Calculated properties

## InP, substitutional Re on the In site (ReIn), 1/16 substitution
WC results
remark: doubtful: it includes the strain energy of another functional's geometry
energy of substitution: 2.14 eV

## Mo$_3$V$_8$Ti [P3m1], substitutional Ta on the Mo site (Ta$_{Mo}$) (next to 3 Mo, 1 Ti and 12 V), 1/9 substitution
SevenNet-l3i5 (machine-learned potential) results
energy of substitution: -0.21 eV

## β-MoMgO$_4$ [C2/m], substitutional Au on the Mg site (AuMg) (site 2 of 2), 1/4 substitution
DFT-LDA results
remark: doubtful: it includes the strain energy of another functional's geometry
energy of substitution: 8.02 eV

## Ca2ZnNAs [P4/mmm], Si substituting for As, 1 in 6
WC results
remark: doubtful: it includes the strain energy of another functional's geometry
energy of substitution: 2.05 eV

## ordered In$_{0.6}$Al$_{0.4}$As [I$\bar{4}$m2], substitutional Ge on the In site (GeIn) (site 2 of 2), 1/9 substitution
DFT (PBEsol) results
remark: doubtful: it relaxed to a cell whose proportions differ from the given one's by over 8%
energy of substitution: 1.03 eV

## SnMo$_3$S$_6$Se$_2$ [P3m1], substitutional Al on the Sn site (AlSn), 1/4 substitution
MACE-MPA-0 (machine-learned potential) results
remark: doubtful: it includes the strain energy of another functional's geometry
energy of substitution: -2.44 eV

## ZnNiPt$_2$Sc$_4$ [R$\bar{3}$m], substitutional Ta on the Sc site (TaSc) (14-fold site), 1/16 substitution
PET-OMAD-S (machine-learned potential) results
energy of substitution: 1.39 eV

## ordered Ta$_{0.25}$Nb$_{0.75}$P [Cm], substitutional Zr on the Ta site (ZrTa) (site 2 of 2), 1/4 substitution
DFT (r2SCAN) results
energy of substitution: -0.38 eV

## GaIr$_7$ [Fm$\bar{3}$m], substitutional Hg on the Ga site (HgGa), 1/4 substitution
optB88-vdW results
remark: doubtful: it includes the strain energy of another functional's geometry
energy of substitution: 2.52 eV

## V$_2$CaO$_5$ [Pmmn], substitutional Al on the vanadium site (Al$_{V}$), 1/8 substitution
r2SCAN+rVV10 results
remark: doubtful: it includes the strain energy of another functional's geometry
energy of substitution: -0.45 eV

## CoScCa$_3$O$_6$ [R$\bar{3}$c], substitutional Ir on the Co site (IrCo), 1/4 substitution
DFT (r2SCAN) results
energy of substitution: 1.89 eV

## Al$_9$Cu$_4$Pt$_2$ [R3], substitutional Pb on the Pt site (PbPt) (site 2 of 2), 1/4 substitution
hybrid DFT (HSE06) results
energy of substitution: 6.15 eV

## wurtzite-derived β-GaCuO$_2$, substitutional S on the O site (SO) (site 2 of 2), 1/16 substitution
DFT (r2SCAN) results
energy of substitution: 1.69 eV

## WTa [P4/nmm], substitutional Pb on the Ta site (PbTa), 1/16 substitution
rev-vdW-DF2 results
remark: doubtful: it includes the strain energy of another functional's geometry
energy of substitution: 3.09 eV

## ordered W$_{0.75}$Mo$_{0.25}$ [Fm$\bar{3}$m], substitutional Re on the W site (ReW) (next to 8 W), 1/24 substitution
BEEF-vdW results
remark: doubtful: it includes the strain energy of another functional's geometry
energy of substitution: 0.05 eV

## Ba2CaReO6 [Fm-3m], La substituting for Ba, 1 in 8
r2SCAN+SOC results
energy of substitution: -0.30 eV

## Ir$_2$YSi$_2$ [Cmme], substitutional Ta on the Y site (TaY), 1/6 substitution
PET-MAD-S 1.6 (machine-learned potential) results
energy of substitution: 3.02 eV

## wolframite-type ScNbO4 [P2/c], Y substituting for Sc, 1 in 4
DFT (r2SCAN) results
energy of substitution: -0.17 eV

## GaNb$_3$C$_2$ [P6$_3$/mmc], substitutional Zn on the Ga site (ZnGa), 1/8 substitution
BEEF-vdW results
remark: doubtful: it includes the strain energy of another functional's geometry
energy of substitution: 0.50 eV

## Mo$_5$Nb$_4$ [P$\bar{3}$m1], substitutional W on the Nb site (WNb) (next to 8 Mo and 6 Nb), 1/16 substitution
r2SCAN+SOC results
remark: doubtful: it includes the strain energy of another functional's geometry
energy of substitution: 0.21 eV

## Mo2GaC MAX phase [P63/mmc], Si substituting for C, 1 in 8
hybrid DFT (HSE06) results
energy of substitution: 2.14 eV

## L12 Pd$_3$V, substitutional Ni on the Pd site (Ni$_{Pd}$), 1/24 substitution
DFT (PBEsol) results
energy of substitution: 0.28 eV

## TiBaO$_3$ [C222$_1$], substitutional Pt on the Ti site (PtTi) (site 1 of 2), 1/6 substitution
DFT (PBEsol) results
energy of substitution: 7.84 eV

## Ga6Al2N3As5 [P1], O substituting for N (site 2 of 3), 1 in 6
TM results
remark: doubtful: it includes the strain energy of another functional's geometry
energy of substitution: -2.01 eV